Simulation summary

Within PBEsol, In substituting for Mn in Heusler Co2MnGa (Fm-3m) (1 in 8) is found to have an electronic DOS in a window of about ±0.4 eV centered on the Fermi energy of 0.713 states/eV per atom, a spin polarization P close to the Fermi level of 50.39 %, a net spin magnetic moment per cell of 28.64 μ_B and a largest single-site spin moment (m_max) of 2.758 μ_B.

HgZn4SeS3Te (Pm) was studied in Stillinger-Weber (force field), where its polycrystalline shear wave velocity equals 2.165 km/s and its θD from the mean sound velocity equals 255.1 K.

V2CuNi5 (Cmmm, orthorhombic) was studied in SevenNet-l3i5 (machine-learned potential), where its E_form equals -0.18 eV/atom.

Within RS-DDH, neutral copper on the lithium site in Li2Cu2TeO6 (C2/m, monoclinic) (33-site supercell) is found to have a calculated HOMO-LUMO energy gap ΔEHL of 1.137 eV, a net spin magnetic moment per cell of 0.000 μ_B and a largest single-site spin moment (m_max) of 0.711 μ_B.